DFT results

| crystal | symmetry | method | net magnetic moment μ [μB/atom] |
|---|---|---|---|
| cadmium tin telluride (CdSn₄Te₅) | R3̄m | r2SCAN+rVV10 | 0.00 |